Calculated properties

Measurements on unstrained Pd (Fm-3m) find a resistivity of 10.7 μΩ cm (293 K). At the r²SCAN level, Pd (Fm-3m) (+2.4% uniaxial strain along [001], other dimensions held) shows a ρ(300 K) of 10.8 μΩ cm.
According to PET-OMAD-S (machine-learned potential), RuSe2 (Pa-3) has a shear modulus (VRH average) of 100.9 GPa, a polycrystalline Young's modulus (Hill) of 245.4 GPa, a c11 of 314.2 GPa, a c12 of 58.90 GPa, a c44 of 86.13 GPa and a Voigt-Reuss-Hill Poisson ratio ν_VRH of 0.216.
At the LDA level, c-BP (-1% strain applied along the [111] axis) shows an energy difference ΔE with respect to the unstrained lattice of 1.536 meV per atom and a uniaxial normal stress (compression negative) of -4.376 GPa.
At the MACE-MPA-0 (machine-learned potential) level, TiAgAl2 (P4/mmm) shows a c44 of 91.89 GPa, a Voigt-Reuss-Hill Poisson ratio ν_VRH of 0.254, a polycrystalline longitudinal elastic wave velocity vl of 6.226 km s⁻¹, an isotropic aggregate VS of 3.576 km s⁻¹ and a θD from elastic constants of 470.1 K.
According to r²SCAN, tetragonal RuIrGeV (P4mm) has a formation energy of -0.24 eV/atom.
According to rSCAN, hexagonal TiNbN2 (P-6m2) (cell parameters taken from TiMoN2) has a density of electronic states g(E) within roughly 0.2 eV on either side of the Fermi level of 0.580 states/eV per atom and an average Fermi velocity of 2.516 10⁵ m/s.
At the r²SCAN level, trigonal Ta3MoC2 (P3m1) shows a lowest zone-center optical phonon frequency (negative if imaginary) of 74.33 1/cm.
At the vdW-DF-C09 level, tetragonal TiCd (P4/nmm) (ε_biax = +1% in the (001) plane) shows a density of electronic states g(E) within roughly 0.2 eV on either side of the Fermi level of 0.647 states/eV per atom, an average Fermi velocity of 3.401 10⁵ m/s and an average in-plane stress (tensile positive) of 1.520 GPa.
At the GGA-PBEsol level, delafossite CuAlO2 (R-3m) (under an applied pressure of 4 GPa) shows a relative volume change of -2.187 %.
According to GGA-PBEsol, tetragonal MgAu (P4/nmm) (cell parameters taken from TiAu) has a density of electronic states g(E) within roughly 0.2 eV on either side of the Fermi level of 0.310 states/eV per atom, an average Fermi velocity of 9.624 10⁵ m/s, an intraband plasma frequency ωp (isotropic average) of 7.938 eV, an unscreened plasma energy in the basal plane of 8.163 eV, a c-axis unscreened plasma energy of 7.467 eV and a product of resistivity and electron mean free path, averaged over directions of 9.026 10⁻¹⁶ Ω m².
According to GGA-PBEsol, tetragonal SrZnPF (P4/nmm) has a bulk modulus of 66 GPa.
At the GGA-PBEsol level, trigonal AgCuGa (P3m1) shows a c13 of 80.40 GPa, a c33 of 192.8 GPa, a c44 of 24.76 GPa, an intraband plasma frequency ωp (isotropic average) of 8.416 eV, an unscreened plasma energy in the basal plane of 8.504 eV and a c-axis unscreened plasma energy of 8.239 eV.